Computed values

Task: estimate the r2SCAN on HSE06 geometries result for Ga on As's site in zinc-blende GaAs in F-43m (charge -1, spin 1/2, about C3v symmetry).
Answer: net spin on all the As atoms 0.41 electrons and net spin on all the Ga atoms 0.59 electrons